When CsCuS4 (space group P212121) is calculated with DD-RSH-CAM with spin-orbit coupling, the calculated excess of the least direct gap over the band gap by DD-RSH-CAM is 0.04 eV. When Na4AlHfSi2O8(PO4) (space group Cc) is calculated with DD-RSH-CAM with spin-orbit coupling, the calculated excess of the least direct gap over the band gap by DD-RSH-CAM is 0.00 eV. When AgZn2AlSe4 (space group I-4) is calculated with DD-RSH-CAM with spin-orbit coupling, the calculated excess of the least direct gap over the band gap by DD-RSH-CAM is 0.00 eV. When InAsSe (space group Pnma) is calculated with DD-RSH-CAM with spin-orbit coupling, the calculated excess of the least direct gap over the band gap by DD-RSH-CAM is 0.01 eV. When Y2OS2 (space group P21/c) is calculated with DD-RSH-CAM with spin-orbit coupling, the calculated excess of the least direct gap over the band gap by DD-RSH-CAM is 0.10 eV. When ordered Mg0.8Zn0.2Se (space group R3m) is calculated with DD-RSH-CAM with spin-orbit coupling, the calculated excess of the least direct gap over the band gap by DD-RSH-CAM is 0.00 eV. We ran DD-RSH-CAM with spin-orbit coupling on CaZn4O5 (space group P3m1) and found that its calculated excess of the least direct gap over the band gap by DD-RSH-CAM is 0.00 eV. When K6ZnSe4 (space group P63mc) is calculated with DD-RSH-CAM with spin-orbit coupling, the calculated excess of the least direct gap over the band gap by DD-RSH-CAM is 0.00 eV. When Ca4Sb2O9 (space group P-3c1) is calculated with DD-RSH-CAM with spin-orbit coupling, the calculated excess of the least direct gap over the band gap by DD-RSH-CAM is 0.04 eV. When BaV2O6 (space group C222) is calculated with DD-RSH-CAM with spin-orbit coupling, the calculated excess of the least direct gap over the band gap by DD-RSH-CAM is 0.06 eV. When Zr2TiO6 (space group P21/c) is calculated with DD-RSH-CAM with spin-orbit coupling, the calculated excess of the least direct gap over the band gap by DD-RSH-CAM is 0.06 eV. We ran DD-RSH-CAM with spin-orbit coupling on cubic BaZrO3 (space group Pm-3m) and found that its calculated excess of the least direct gap over the band gap by DD-RSH-CAM is 0.31 eV. We ran DD-RSH-CAM with spin-orbit coupling on SrGa2As2 (space group P2/m) and found that its calculated excess of the least direct gap over the band gap by DD-RSH-CAM is 0.00 eV. When ilmenite-type MgGeO3 is calculated with DD-RSH-CAM with spin-orbit coupling, the calculated excess of the least direct gap over the band gap by DD-RSH-CAM is 0.11 eV. We ran DD-RSH-CAM with spin-orbit coupling on LaSbS3 (space group P212121) and found that its calculated excess of the least direct gap over the band gap by DD-RSH-CAM is 0.44 eV. When brownmillerite Sr2In2O5 is calculated with DD-RSH-CAM with spin-orbit coupling, the calculated excess of the least direct gap over the band gap by DD-RSH-CAM is 0.00 eV. When ZnSbO3 (space group R3) is calculated with DD-RSH-CAM with spin-orbit coupling, the calculated excess of the least direct gap over the band gap by DD-RSH-CAM is 0.60 eV. When SrGe3S4 (space group Pm) is calculated with DD-RSH-CAM with spin-orbit coupling, the calculated excess of the least direct gap over the band gap by DD-RSH-CAM is 0.00 eV. When Y2ZnS4 (space group Pnma) is calculated with DD-RSH-CAM with spin-orbit coupling, the calculated excess of the least direct gap over the band gap by DD-RSH-CAM is 0.00 eV. We ran DD-RSH-CAM with spin-orbit coupling on cubic perovskite PbHfO3 and found that its calculated excess of the least direct gap over the band gap by DD-RSH-CAM is 0.00 eV. When GaSi3C3N (space group Pm) is calculated with DD-RSH-CAM with spin-orbit coupling, the calculated excess of the least direct gap over the band gap by DD-RSH-CAM is 0.66 eV. We ran DD-RSH-CAM with spin-orbit coupling on BaTi2O5 (space group C2) and found that its calculated excess of the least direct gap over the band gap by DD-RSH-CAM is 0.54 eV. We ran DD-RSH-CAM with spin-orbit coupling on In4As3P (space group Pmm2) and found that its calculated excess of the least direct gap over the band gap by DD-RSH-CAM is 0.00 eV. When GaSe2 (space group P-1) is calculated with DD-RSH-CAM with spin-orbit coupling, the calculated excess of the least direct gap over the band gap by DD-RSH-CAM is 0.01 eV.